First-principles data

| compound | space group | system | method | result |
|---|---|---|---|---|
| Ti5Cu | Cmmm | (100) surface, 4.0 Å film | r²SCAN | nearest-neighbor distance averaged over all atoms 2.609 Å; vertical distance between the film's topmost and bottommost nuclei 2.304 Å; minimum atomic pair distance r_min 2.592 Å |
| ScCuS2 | P3m1 | - | MACE-MPA-0 (machine-learned potential) | elastic stiffness c44 28.85 GPa; Poisson's ratio νH in the Hill approximation 0.313; longitudinal sound velocity vl (polycrystalline) 5.846 km/s; transverse elastic wave velocity in the polycrystal 3.052 km/s; ΘD (elastic) 385.3 K |
| Mg3RhAl3Si2 | P-62m | (10-10) surface, 17.4 Å film | r²SCAN | work function φ 3.96 eV |
| Cd₅Zn₂S₆Se | R3m | - | HISS | theoretical maximum gap around the Fermi energy 2.566 eV; theoretical highest occupied to lowest unoccupied eigenvalue gap 2.566 eV |
| BaZnGe₃ | I4mm | Au_Zn, 1 out of 5 | PBEsol | electronic DOS in a window of about ±0.4 eV centered on the Fermi energy 0.318 states/eV per atom |
| hexagonal Mn₃Ge | P6₃/mmc | W_Ge, 1 out of 6 | PET-OMat-S (machine-learned potential) | substitutional energy 1.30 eV |
| Y₃Cu₄Si₄ | C2/m | Co_Cu, 1 out of 12 | PBEsol | substitutional energy 0.12 eV |
| Hf₃Ge₃N₈ | C2 | - | r²SCAN | unit-cell edge length a 9.595 Å; cell parameter along the b axis 7.525 Å; cell parameter along the c axis 6.714 Å |